Computed values

We ran HSE on the (0001) facet of Co2Ga2Sn in P-3m1 (14.6 Å thick) and found that its calculated band gap is 0.0 eV.

We ran HSE06+D3(BJ) on AlGa3Te3Se in Cm and found that its calculated band gap is 1.2 eV.

We ran LDA on Ni10AlGaAs2 in I4/mmm and found that its calculated band gap is 0.0 eV.

We ran HSE on a 2D sheet of FeNb2S6 in C2/m (thickness 1 layer) and found that its calculated band gap is 0.0 eV.